1. TaSn (P213), (001) surface, 8.1 Å film: rMS-RPBEl near-Fermi-level density of states (DOS, window half-width ≈ 0.2 eV) 0.553 states/eV per atom
2. NiRh2O4 (I41/amd), As substituting for O, 1 in 16: r²SCAN (remark: doubtful: the average over energy may be far from the value at the Fermi level itself, and can even change the other way) near-Fermi-level density of states (DOS, window half-width ≈ 0.4 eV) 0.275 states/eV per atom, spin polarization around the Fermi energy -13.12 %
3. SnAu$_{3}$Ag (C2/c), Au$_\text{Sn}$ (q = 0) defect, 30-atom cell, from the pure elements: PET-OMAD-S (machine-learned potential) formation energy E$_{f}$ 0.32 eV
4. AuPt$_{3}$Sr$_{2}$Si$_{4}$ (P$\bar{4}$m2), Hg$_\text{Au}$ defect, 1 in 4: vdW-DF-cx near-Fermi-level density of states (DOS, window half-width ≈ 0.4 eV) 0.412 states/eV per atom